DFT results

compound & space group & system & theory & remark & result \\
\hline
perovskite SrZrO3 with 2 K for Sr and 1 O vacancy in 8 formula units & - & lowest arrangement found, stress-free, space group Pm, pseudocubic axes a ≤ b ≤ c, single domain at 0 K and fixed strain & LDA & the same calculation in r2SCAN+rVV10 missed its lab check; the cell is polar, so this may be a frozen ferroelectric's response & avg. static dielectric constant κ 31.1; zero-frequency relative permittivity along a 32.3; static κ along the b axis 30.8; static permittivity parallel to the c axis 30.2 \\
single Mn adatom at a densely packed step edge of Rh(100) & - & - & transition-state theory on PBEsol & the same calculation in r2SCAN+rVV10 missed its lab check on barriers & rate constant k(25 °C) per path for hops along the step's lower edge 3900 s⁻¹; rate constant k(100 °C) per path for hops along the step's lower edge 260000 s⁻¹; rate constant k(250 °C) per path for hops along the step's lower edge 3e+07 s⁻¹; rate constant k(400 °C) per path for hops along the step's lower edge 4.3e+08 s⁻¹ \\
the reaction SiIOCH3* → SiOCH3* + I* on Si-terminated HfSi(210) (axes b < c < a) & - & - & rev-vdW-DF2 & this method missed its lab check & barrier height from the adsorbed reactant to the transition state 0.10 eV \\
HfN & Fm-3m, cubic & Cl bound to the N vacancy, Cl coordinated by 6 Hf and 12 N & PBEsol on rescaled r2SCAN geometries & not checked against measurements; the small cell strains the interstitial, raising its energy & ZPE-uncorrected E$_{bind}$(Cl_i–vacancy) with attraction taken as positive 5.70 eV; Cl–vacancy binding energy (relative to interstitial Cl, positive for attraction, with r2SCAN ZPE correction) 5.70 eV \\
step N$_{2}$O* → N$_{2}$* + O* on p-cymene-precovered Ru(0001) (0.6 p-cymene/nm²) & - & 1.59 nm² cell, cymene: p-cymene & r2SCAN+rVV10//rev-vdW-DF2 & the same calculation in rev-vdW-DF2 missed its lab check on clean surfaces' barriers; any barrier to entering the layer is left out & transition-state energy relative to the gas-phase reactant -1.40 eV \\
α-quartz SiO2 & P3221 & As on Si's site next to S on O's site, in its lowest form at each charge & HSE06 & not checked against measurements & defect relaxation volume for q = 0 32.0 Å3 \\
2H-MoSe$_{2}$ (space group P63/mmc) with Ti replacing 4.17% of the Mo atoms (6.7×10²⁰ cm⁻³) & - & bulk layered crystal, ordered array of neutral dopants, lattice fixed at undoped r2SCAN+rVV10, site symmetry -6m2 & r2SCAN+rVV10 & not checked against measurements & average bond length around Ti 2.536 Å; off-site displacement of the titanium atom 0.00 Å; mean nearest-neighbour distance at the substitution site in the pristine host 2.530 Å \\
fluorine-terminated germanium (110) with one Ge-F bond per top-layer atom & - & etch step (*Ge)(*GeF)GeF2 + H2O(g) → (*Ge)GeF2(OH) + *GeHF (H2O breaking the Ge-Ge chain bond; once the site has reacted with 1 F2), 1.36 nm² surface cell & transition-state theory on r2SCAN+rVV10 & this method missed its lab check on barriers & log₁₀ of the barrier-crossing rate (s⁻¹ per free site) from the gas phase at 250 °C and 1 Torr 0.1; log₁₀ of the barrier-crossing rate (s⁻¹ per free site) from the gas phase at 600 °C and 1 Torr 0.7; log₁₀ of the surface reaction rate constant k (s⁻¹) from the adsorbed state at 25 °C -2.0; log₁₀ of the surface reaction rate constant k (s⁻¹) from the adsorbed state at 250 °C 4.0; log₁₀ of the surface reaction rate constant k (s⁻¹) from the adsorbed state at 600 °C 7.2 \\
N diffusion along the coincidence interface of Ru(0001) with Si-terminated 3C-SiC(111) & - & lattices matched 4:3 by surface cells, in-plane rotation 30°, SiC lattice strained to fit by 1.4% and 1.4% & PBEsol & the same calculation in r2SCAN missed its lab check; an idealized interface & E$_{seg}$ relative to the most stable bulk Ru site (negative = bound) -1.65 eV \\
amorphous In-Ga-Zn oxide (In:Ga:Zn = 1:3:6) & - & O atom (bonded to 2 Ga and 1 Zn; 3.17 Å from the defect) at an O vacancy (charge +2; the missing O was bonded to 1 Ga and 3 Zn; nearest metals Zn at 2.0 Å, Zn at 2.1 Å, Zn at 2.1 Å, Ga at 2.5 Å and Zn at 3.2 Å) & HSE06 on r2SCAN geometries & such values missed their lab check; a learned potential made the glass & nuclear quadrupole coupling constant C_Q of ¹⁷O 5.39 MHz \\
O-vacancy defect near the interface of an amorphous La$_{2}$O$_{3}$ film on amorphous HfO$_{2}$ & - & interface 1, depth 1.2 Å into a-La$_{2}$O$_{3}$, CN(Hf) = 1, CN(La) = 3 & TASK & one site in one model; the glass itself may hold the carrier; the same calculation in HSE06 missed its lab check & E$_{t}$ − E$_{v}$ (0/-1), a-La$_{2}$O$_{3}$ 3.90 eV; E$_{t}$ − E$_{v}$ (-1/-2), a-La$_{2}$O$_{3}$ 4.18 eV \\
bare GaN(10-10) & - & surface Ga atom (bonded to 3 N, and to F of the adsorbate; 0.2 Å below the adsorbate-free surface's top heavy atom) beside reacted hexafluoroacetylacetone (enol) (split into C5HF6O2 (on Ga and N) and H (on N)), coverage 1.01 per nm² & HSE06 ΔSCF on r2SCAN+rVV10 geometries & its lab check passed, but had no case like this; other products may be lower & Ga 2p3/2 core-level shift with respect to the substrate line 1.47 eV \\
β-Ga2O3 & C2/m & Be on Ga's site next to Hf on Ga's site, in its lowest form at each charge & r2SCAN & the supercell may bias an open shell's anisotropy; not checked against measurements & min eig(P$_{ij}$), elastic dipole tensor, q = +1, E$_{F}$ − E$_{VBM}$ = 0 (positive for expansion) -0.2 eV; elastic dipole tensor, middle principal component, q = +1, E$_{F}$ at VBM, positive if the defect expands the lattice 0.5 eV; maximum eigenvalue of the elastic dipole tensor P$_{ij}$ for q = +1 and E$_{F}$ = E$_{VBM}$ (positive = expansive) 2.3 eV \\
HfZrO$_{4}$ & Pc, monoclinic & Ta at the Hf position (TaHf), polar orthorhombic phase, Hf and Zr in alternate (001) planes, charge -2, spin 1/2, about C1 symmetry, nucleus: O with 1 Ta at 2.14 Å, 2 Zr at 2.19 to 2.23 Å and 1 Hf at 2.24 Å, 2.14 Å from the atom with the most spin & r2SCAN on HSE06 geometries & this charge is never the stable one; in a test radical the isotropic part was over 25% off the all-electron value & ¹⁷O isotropic hyperfine coupling constant -1.88 MHz; anisotropic ¹⁷O hyperfine coupling constant b (A∥ = a + 2b) -2.78 MHz \\
IrCp adsorbed on Ir(111) precovered with 3.9 N per nm² & - & 1.03 nm² cell & rev-vdW-DF2 & - & shortest adsorbate-surface Ir-Ir bond length 2.70 Å; d$_{max}$(Ir-C) within the adsorbate 2.23 Å; r$_{max}$(C–C), adsorbate-internal bonds 1.44 Å \\
α-Al2O3 & R-3c & C on O's site next to Ga on Al's site, charge 0, spin 1, about C1 symmetry, nucleus: Al with 5 O at 1.82 to 2.05 Å and 1 C at 2.13 Å, 2.13 Å from the atom with the most spin & HSE06 & the isotropic part lacks core polarization & smallest-magnitude principal component of A(²⁷Al) 25.4 MHz; ²⁷Al principal hyperfine constant A$_{ii}$ (middle in magnitude) 25.5 MHz; largest-magnitude principal value of the ²⁷Al hyperfine tensor 44.6 MHz \\
excess Ir atom in non-crystalline Hf$_{2}$Si$_{2}$O$_{5}$N$_{2}$ & - & averaged over the lowest-energy site in each cell & r2SCAN & not checked against measurements; a learned potential made the glass & (3+/+) level relative to the valence band maximum 0.73 eV; (+/0) level relative to the valence band maximum 1.57 eV; acceptor ionization energy (0/-) 1.89 eV \\
near-interface C dangling bond with three Si neighbours in SiO$_{2}$ on the polar 4H-SiC surfaces & - & 0.8 Å into the 4H-SiC from interface 2, the C face, (000-1), of 4H-SiC against SiO2, total charge 0, reaction: C-H + NH3 → C-NH2 + H2 & r2SCAN+rVV10 & one path at one site in one model; not checked against measurements & E$_{rel}$ of the initial state (ref. charge-neutral passivated site alone and free NH$_{3}$) -0.12 eV; energy of the transition state with respect to a lone neutral passivated site and a free NH$_{3}$ molecule 4.65 eV; final-state energy relative to the isolated neutral passivated site and gas-phase NH$_{3}$ 1.56 eV \\
wurtzite ZnO co-doped with Li (16.7% of cation sites) and Sc (16.7% of cation sites) & - & stress-free, single Zn$_{32}$Li$_{8}$Sc$_{8}$O$_{48}$ special quasirandom structure, collective polarization reversal through the hexagonal-BN-like intermediate & PBEsol & the same calculation in r2SCAN+rVV10 missed its lab check; real films switch at far lower fields & E$_{c}$ (intrinsic, max. path slope, forward) 6.2 MV/cm; intrinsic E$_{c}$ from the steepest slope of the path (backward) 5.1 MV/cm \\
clean Cu(111) & - & surface Cu atom (bonded to 9 Cu, and to Ti of the adsorbate; level with the adsorbate-free surface's top heavy atom; Cu-Cu 2.48 to 2.56 Å, Cu-adsorbate Ti 3.09 Å; one of 2 alike) beside the adsorbed product of the step Ti(NMe2)3* → Ti(NMe2)2* + NMe2* (earlier: Ti(NMe2)4 dissociates at its bond to NMe2), coverage = 1.14/nm2 & RPBE ΔSCF on r2SCAN+rVV10 geometries & its lab check passed, but had no case like this; the product may have lower forms & Cu 2p3/2 binding energy (referenced to the Fermi level, calibrated to one measured line) 932.55 eV; Cu 2p3/2 core-level shift with respect to the substrate line -0.26 eV \\
4H-SiC & P6$_{3}$mc, hexagonal & complex of Ge at the Si position and Mg at the Si position (GeSi–MgSi), hk configuration on Si sites, total magnetic moment 3 μ_B for q = +1 and 2 μ_B for q = 0 & HISS & the pair isn't bound at some charges; such values missed their lab check & vertical emission energy for radiative capture of an electron by the defect in charge state +1 2.70 eV; vertical optical transition energy for electron ionization at q = 0 3.53 eV; vertical PL energy, valence band hole captured by the defect at q = 0 0.15 eV; vertical excitation energy from the VBM to the defect level, initial charge state +1 0.98 eV \\
monoclinic ZrO$_{2}$ & P2$_{1}$/c, monoclinic & complex of Cl at the O position and N at the O position (ClO–NO), charge +1, spin 1/2, on the O site with 3 Zr at a mean 2.09 Å and the O site with 3 Zr at a mean 2.09 Å, about C1 symmetry, nucleus: O with 4 Zr at 2.19 to 2.31 Å, 2.89 Å from the atom with the most spin & HSE06 & this charge is never the stable one & atomic p spin population ρ$_{p}$ (PAW sphere) 0.013 electrons \\
aqueous oxidation of the Si-As bond of SiH2(OH)-AsH2 (a cluster model of arsenic-doped silicon) by ClO⁻ & - & microsolvated by 3 additional waters, 1 mol/L etchant, concerted oxidation & PBE0-D3(BJ)/SMD//B3LYP-D4 & this method missed its lab check & reactant-complex free energy at 25 °C, referenced to the free reactants 12.7 kJ/mol; Gibbs energy of the transition state relative to the separated reactants (Si-O forms, As-O forms, Si-As breaks and O-Cl breaks, 25 °C) 38.6 kJ/mol; G$_{rel}$ of the product complex (25 °C, reference: infinitely separated reactants) -334.9 kJ/mol \\
W substituting for Si at the coincidence interface of Si-terminated CoSi2(111) with N-terminated WC-type TaN(0001) & - & one solute atom per 0.86 nm², matched at 7:12 surface cells, rotated by 10.9°, TaN strained by -2.2% and -2.2% & PBEsol & not checked against measurements; an idealized interface, with no sites tried inside the TaN; a lower structure may exist; the clean interface may be only metastable & ΔE$_{seg}$ for the lowest-energy segregation site, bulk CoSi$_{2}$ substitutional reference (negative = attractive) -0.98 eV \\
clean Ni(111) & - & surface Ni atom (bonded to H and 9 Ni, and to C of the adsorbate; level with the adsorbate-free surface's top heavy atom; one of 2 alike) beside the adsorbed product of the step ZnEt2 → ZnEt* + Et*, coverage = 1.20/nm2 & RPBE ΔSCF on r2SCAN+rVV10 geometries & its lab check passed, but had no case like this; its calibration, in a metal, may not carry over; the product may have lower forms; about the mean of a spin-split line & Ni 2p3/2 binding energy (referenced to the Fermi level, calibrated to one measured line) 851.91 eV \\
β-Si$_{3}$N$_{4}$ & - & complex of B at the Si position and C at the Si position (BSi–CSi), net magnetization 1 μB (q = 0), 0 μB (q = -1), metastable geometry for q = -1 & HISS & the pair isn't bound at some charges & mass-weighted atomic displacement between the relaxed 0 and -1 charge states 1.12 amu^½ Å; maximum atomic displacement between charge states 0 and -1 0.12 Å \\
interstitial platinum within the layer of free-standing single-layer 2H-MoTe$_{2}$ & - & - & dielectric-dependent range-separated hybrid r2SCAN & - & stable charge state at midgap Fermi level 0.00 e; most positive stable charge state 1 e; minimum stable defect charge q$_{min}$ -1 e \\
InP (F-43m) with Sc on 1.56% of the In sites (3.1×10²⁰ cm⁻³) & - & periodic array of neutral dopants, at the undoped r2SCAN+rVV10 lattice, no spin-orbit coupling & r2SCAN & not checked against measurements & average energy above the valence band maximum of the Sc d level in the conduction band 2.13 eV; minimum energy E$_{min}$ of the Sc d-derived band in the CB (vs. VBM) 1.96 eV; upper edge of the scandium d resonance in the conduction band with respect to the valence-band maximum 2.61 eV; electron filling of the scandium d level resonant with the conduction band 0.0 %; fraction of the conduction-band Sc d level localized on Sc 51 % \\
interstitial F in a TaN(001)/a-SiO$_{2}$/TaN(001) stack with an excess of 4.0 O per nm² & - & 1.7 Å from the outermost electrode layer at interface 1, areal density 8.0×10¹³ cm⁻² & HSE06 & one site in one model; only its sign was checked against measurements & electron barrier shift (positive for an increase in effective work function) 0.28 eV \\
rocksalt (RS) AlN supercell with substitutional doping of 4.17 Zn per 100 cations and 4.17 O per 100 anions & - & zero stress, one Al$_{46}$Zn$_{2}$N$_{46}$O$_{2}$ special quasirandom structure (SQS) & r2SCAN & the same calculation in r2SCAN+rVV10 missed its lab check & energy above the wurtzite phase 357.9 meV per formula unit \\
shorted ferroelectric capacitor with P4mm PbZr$_{0.5}$Ti$_{0.5}$O$_{3}$(001) meeting the terminal Ir plane of IrAl(001) at both interfaces & - & 16 cation planes thick, ending in (Zr,Ti)O2 below and PbO above, ordered alloy, CsCl-type IrAl strained to fit the film, abrupt single-domain model, polarized away from the top interface, planes counted from the interface that the polarization points away from & r2SCAN+rVV10 & not checked against measurements; the electrode is strained by up to 5.7% & polar cation–anion offset (out of plane, cation plane no. 7) 0.40 Å; polar cation–anion offset (out of plane, cation plane no. 8) 0.30 Å; polar cation–anion offset (out of plane, cation plane no. 9) 0.40 Å; polar cation–anion offset (out of plane, cation plane no. 10) 0.30 Å; polar cation–anion offset (out of plane, cation plane no. 11) 0.40 Å; polar cation–anion offset (out of plane, cation plane no. 12) 0.30 Å \\
AlN(10-10), with one OH on each top Al and one H on each top N & - & band of the antisymmetric Mo-O stretch of O bonded to Mo (mixed with the bend of NH bonded to three Al; one mode per cell) at the reacting site after the step O-H* + MoO2Cl2 → O-MoO2Cl* + HCl, 0.9 nm² cell & rev-vdW-DF2 & the product may have lower forms & mean bond length ⟨r⟩ of the stretching bonds 1.711 Å \\